{"compound": "YCoSi", "space_group": "P4/nmm, No. 129", "method": "optPBE-vdW", "mean density of states in a window of roughly ±0.4 eV centred on E_F [states/eV per atom]": 0.848, "spin polarisation in the vicinity of the Fermi level [%]": 13.02, "largest on-site spin moment [μB]": 0.248}
{"compound": "CsHS", "space_group": "P21/m, No. 11", "method": "HSE12", "lowest zone-center optical phonon frequency (negative if imaginary) [1/cm]": 26.34}